Calculations on a neutral S vacancy in BiInS2 (C2/m) (site 4i at 0.42 0 0.83, S-rich) with r²SCAN+rVV10 (remark: Another defect let the crystal relax to a form that is 5 meV per atom lower, so the crystal may be unstable, though in a metal so small a gain may come from the sampling of k-points) yield a formation enthalpy of 1.87 eV.

Calculations on a neutral vacancy on the Zr sublattice in ZrSe3 (P2_1/m) (Zr-rich growth conditions) with r²SCAN+rVV10 yield a formation enthalpy of 7.09 eV.

Calculations on a neutral vacancy on the Ga sublattice in Ca3Rh2Ga3 (Pnma) (4c position, (x, y, z) = (0.36, 0.25, 0.58), gallium-rich environment) with r2SCAN meta-GGA yield a formation enthalpy of 1.85 eV.

With r2SCAN meta-GGA, we obtain for a neutral Al vacancy in LaAuAl (Pnma) (Al-rich) a formation enthalpy of 1.17 eV.

Calculations on a neutral vacancy on the Si sublattice in InSiTe3 (P-31m) (Si-rich growth conditions) with r²SCAN+rVV10 yield a formation enthalpy of 1.93 eV.

Calculations on a neutral vacancy on the O sublattice in M-Nb2O5 (I4/mmm) (8h position, fractional coordinates 0.07, 0.07, 0, under oxygen-rich conditions) with r2SCAN meta-GGA yield a formation enthalpy of 2.82 eV.

With r2SCAN meta-GGA, we obtain for a neutral Ge vacancy in Y4SnGeN2 (P-6m2) (Ge-rich) (remark: Another defect let the crystal relax to a form that is 4 meV per atom lower, so the crystal may be unstable, though in a metal so small a gain may come from the sampling of k-points) a formation enthalpy of 1.73 eV.

Calculations on a neutral O vacancy in BaFeSi4O10 (P4/ncc) (site 8f at 0.53 0.47 0.25, O-rich) with r²SCAN+U yield a formation enthalpy of 5.58 eV.